HISS predicts that substitutional N on an O site with added H near the amorphous Al2O3/amorphous InGaZn4O7 interface (a-Al2O3 side of interface 1, d = 0.3 Å) (remark: one site in one model; shallow levels aren't counted; includes a wider rearrangement of the stack; a more oxidized form may be more stable; a charge that is stable in HSE06 wasn't tried in r2SCAN) has an equilibrium charge state for EF = E_VBM of a-InGaZn4O7 of 6 e and a defect charge state with the Fermi level at the conduction band edge of amorphous InGaZn4O7 of 0.00 e.

TASK predicts that interstitial F near the interface of amorphous HfO2 on amorphous InGaZn4O7 (4.6 Å into the amorphous HfO2 from interface 1, bonded to 2 Hf at charge +1, bonded to 3 Hf at charge -1) (remark: one site in one model; shallow levels aren't counted; includes a wider rearrangement of the stack; its depth differs with its charge) has an equilibrium charge state for EF = E_VBM of a-InGaZn4O7 of 1 e and a defect charge state with the Fermi level at the conduction band edge of amorphous InGaZn4O7 of -1 e.